According to PBE, MoGeSi (110) [I4mm] (11.5 Å thick layer) has a near-Fermi-level density of states (DOS, window half-width ≈ 0.2 eV) of 0.523 states/eV per atom. According to PBEsol, CuAl₄ (110) [Immm] (9.0 Å thick layer) has a near-Fermi-level density of states (DOS, window half-width ≈ 0.2 eV) of 0.400 states/eV per atom. At the PBEsol level, rock-salt CdO (001) (12.0 Å thick layer) shows a near-Fermi-level density of states (DOS, window half-width ≈ 0.2 eV) of 0.065 states/eV per atom. According to PBEsol, Sc₂YN₃ (10-10) [P-3m1] (11.3 Å thick layer) has a near-Fermi-level density of states (DOS, window half-width ≈ 0.2 eV) of 0.300 states/eV per atom. At the MS2 level, the (10-10) surface of Hf2TiCN2 [P-3m1] (5.5 Å film) shows a near-Fermi-level density of states (DOS, window half-width ≈ 0.2 eV) of 0.500 states/eV per atom. According to rev-vdW-DF2, the (11-20) surface of theta-TaN [P-6m2] (7.3 Å film) has a near-Fermi-level density of states (DOS, window half-width ≈ 0.2 eV) of 0.534 states/eV per atom. At the PBEsol level, a slab model of the (0001) surface of LaAu₃ (~7 Å thick, outermost La replaced by Cd) shows a near-Fermi-level density of states (DOS, window half-width ≈ 0.2 eV) of 0.297 states/eV per atom. According to PBEsol, PtNiSi2 [Pmn21] has a near-Fermi-level density of states (DOS, window half-width ≈ 0.2 eV) of 0.291 states/eV per atom. According to r²SCAN+rVV10, the (001) surface of B20 NiSi [P213] (8.9 Å film) has a near-Fermi-level density of states (DOS, window half-width ≈ 0.2 eV) of 0.280 states/eV per atom. According to r²SCAN, MgHgS₂ (110) [P4/mmm] (10.9 Å thick layer) (remark: doubtful) has a near-Fermi-level density of states (DOS, window half-width ≈ 0.2 eV) of 0.142 states/eV per atom. According to PBEsol, the (100) surface of ZrTa2 [I4/mmm] (6.7 Å film) has a near-Fermi-level density of states (DOS, window half-width ≈ 0.2 eV) of 1.517 states/eV per atom. At the LDA level, Ag₂Ti₂SiGe (100) [Pmn2₁] (3.8 Å thick layer) shows a near-Fermi-level density of states (DOS, window half-width ≈ 0.2 eV) of 0.839 states/eV per atom. At the PBE level, a (110) film of SiO2 (about 12 Å thick, with Se for the outermost O) (remark: doubtful) shows a near-Fermi-level density of states (DOS, window half-width ≈ 0.2 eV) of 0.091 states/eV per atom. At the LDA level, a sheet of TaTe2 [R-3m] (3 layers) shows a near-Fermi-level density of states (DOS, window half-width ≈ 0.2 eV) of 0.641 states/eV per atom. At the PBE level, TiPtSi2 [Pmc21] shows a near-Fermi-level density of states (DOS, window half-width ≈ 0.2 eV) of 0.445 states/eV per atom, a G_VRH of 37.75 GPa, a Young's modulus (Voigt–Reuss–Hill average) of 104.3 GPa, a Poisson's ratio from the Hill-averaged bulk and shear moduli of 0.382, a longitudinal sound velocity vl (polycrystalline) of 4.884 km s⁻¹ and a shear sound speed (polycrystalline) of 2.134 km s⁻¹. According to PBEsol, HfZrC₂ (110) [P4/mmm] (11.6 Å thick layer) has a near-Fermi-level density of states (DOS, window half-width ≈ 0.2 eV) of 0.174 states/eV per atom. According to r²SCAN, Ni₃Zn₂Ga (110) [P4/mmm] (3.9 Å thick layer) has a near-Fermi-level density of states (DOS, window half-width ≈ 0.2 eV) of 0.628 states/eV per atom. According to vdW-DF-cx, SrSi₂ (11-20) [P-3m1] (5.9 Å thick layer) (remark: doubtful) has a near-Fermi-level density of states (DOS, window half-width ≈ 0.2 eV) of 0.510 states/eV per atom. At the PBE level, SrAgNiAs₂ (100) [I-4m2] (4.3 Å thick layer) (remark: doubtful) shows a near-Fermi-level density of states (DOS, window half-width ≈ 0.2 eV) of 0.395 states/eV per atom. At the LDA level, Ag₂CuSn (100) [Pmn2₁] (6.9 Å thick layer) shows a near-Fermi-level density of states (DOS, window half-width ≈ 0.2 eV) of 0.325 states/eV per atom. According to r²SCAN+SOC, MoRu (11-20) [P-6m2] (8.2 Å thick layer) has a near-Fermi-level density of states (DOS, window half-width ≈ 0.2 eV) of 0.895 states/eV per atom. At the vdW-DF-C09 level, CoNi₂Si₆ (100) [Immm] (7.6 Å thick layer) shows a near-Fermi-level density of states (DOS, window half-width ≈ 0.2 eV) of 0.279 states/eV per atom. At the vdW-DF-cx level, TiHfCN (11-20) [R3m] (9.4 Å thick layer) shows a near-Fermi-level density of states (DOS, window half-width ≈ 0.2 eV) of 0.388 states/eV per atom. At the PBEsol level, the (100) surface of CoCuAl2 [Pmn21] (6.2 Å film) shows a near-Fermi-level density of states (DOS, window half-width ≈ 0.2 eV) of 0.697 states/eV per atom.